Hf2ZrCoCu2Al3 in Amm2 | PET-OMat-S (machine-learned potential) (remark: without LO-TO splitting) | highest phonon wavenumber at q = 0 (without LO–TO splitting) 356 cm⁻¹
Sb3AsSe8 in No. 8 | r2SCAN+D3(BJ) | electron effective mass m* 0.32 m0